First-principles data

potassium sodium zinc oxide (KNaZnO$_2$) [C2/c], (001) surface, t$_{film}$ = 8.9 Å / DFT (LDA) / VBM depth below vacuum 4.0 eV
zirconium titanium sulfide (ZrTiS$_4$) [P2/m], sheet, 2 ML / HSE06+D3 / VBM depth below vacuum 6.7 eV
titanium vanadium oxide (TiVO$_4$) [C2/m], (001) surface, t$_{film}$ = 6.2 Å / DFT (r2SCAN) / VBM depth below vacuum 6.2 eV
SrGeF [R$\bar{3}$m], (11$\bar{2}$0) surface, t$_{film}$ = 4.1 Å / hybrid DFT (HSE06) / VBM depth below vacuum 3.7 eV
cadmium zinc telluride (Cd$_4$ZnTe$_5$) [I$\bar{4}$], (100) surface, t$_{film}$ = 15.2 Å / DFT (PBEsol) / VBM depth below vacuum 5.2 eV
Ga3Al3Sb2PAs3 [Cm], (010) surface, 18.4 Å film / PBEsol+D3 / VBM depth below vacuum 4.8 eV
cesium silver sulfide (CsAgS$_3$) [C2/c], (110) surface, t$_{film}$ = 10.3 Å / DFT (PBEsol) (remark: doubtful: a label or description may not fit the structure that was computed) / VBM depth below vacuum 4.9 eV
Hf2ZrS2Se4, neutral S-on-Se antisite (next to 2 Hf and 1 Zr) in a sheet, 27-atom cell / DFT (PBEsol) / VBM depth below vacuum 5.7 eV
gadolinium bismuth oxide (GdBiO$_4$) [P2$_1$/c], (001) surface, t$_{film}$ = 7.7 Å / hybrid DFT (HSE06) / VBM depth below vacuum 6.9 eV
In$_2$Ga$_3$P$_2$Sb$_3$ [Cm], (010) surface, t$_{film}$ = 4.2 Å / DFT (r2SCAN) / VBM depth below vacuum 5.3 eV
scandium silver telluride (ScAgTe$_2$) [P$\bar{4}$2$_1$m], (001) surface, t$_{film}$ = 18.2 Å / hybrid DFT (HSE06) / VBM depth below vacuum 5.3 eV
thallium indium iodide (Tl$_4$InI$_5$), (010) film, ~10 Å thick, outermost In replaced by Au / DFT (r2SCAN) / VBM depth below vacuum 5.2 eV
TlCdAsBr6 [P312], (11-20) surface, 3.5 Å film / HISS+SOC / VBM depth below vacuum 7.2 eV
cesium mercury fluoride (Cs$_2$HgF$_6$) [Fm$\bar{3}$m], (110) surface, t$_{film}$ = 6.4 Å / r²SCAN+SOC / VBM depth below vacuum 7.4 eV
YClBr$_2$ [C2/m], sheet, 3 ML / r²SCAN+D3(BJ) / VBM depth below vacuum 7.8 eV
KScSeTe [R3m], (11-20) surface, 8.2 Å film / HLE17 / VBM depth below vacuum 5.5 eV
In$_2$Al$_3$P$_3$As$_2$ [Cm], (010) surface, t$_{film}$ = 6.1 Å / HISS+SOC / VBM depth below vacuum 6.1 eV
magnesium silver phosphide (MgAgP) [F$\bar{4}$3m], (110) surface, t$_{film}$ = 6.4 Å / DFT (r2SCAN) / VBM depth below vacuum 4.3 eV
potassium lithium fluoride (KLi$_2$F$_3$) [I4/mmm], (100) surface, t$_{film}$ = 5.6 Å / DFT (PBEsol) / VBM depth below vacuum 7.0 eV
Sc$_2$Ge$_2$Te$_5$ [Cm], (010) surface, t$_{film}$ = 5.8 Å / DFT (PBEsol) / VBM depth below vacuum 4.9 eV
lanthanum gold oxide (LaAuO) [P4/nmm], (101) surface, t$_{film}$ = 14.1 Å / DFT (PBEsol) / VBM depth below vacuum 4.1 eV
silver copper aluminum selenide (AgCuAl$_2$Se$_4$) [I$\bar{4}$2m], (100) surface, t$_{film}$ = 8.4 Å / r²SCAN+D3(BJ) / VBM depth below vacuum 5.7 eV
SnGe$_3$Se$_3$Te [Cm], (010) surface, t$_{film}$ = 6.1 Å / DFT (r2SCAN) / VBM depth below vacuum 5.2 eV
Pb2Cd2S3Te [Cm], (010) surface, 4.1 Å film / HSEsol+SOC / VBM depth below vacuum 5.7 eV